First-principles data

Formula; Symmetry; Theory; Remark; Excess enthalpy over a mechanical mixture of I4/mmm ScPd2Cu and I4/mmm YPd2Cu [meV per atom]
orthorhombic YScPd4Cu2; Cmmm; DFT (LDA); doubtful: it includes the strain energy of another functional's geometry; 8.724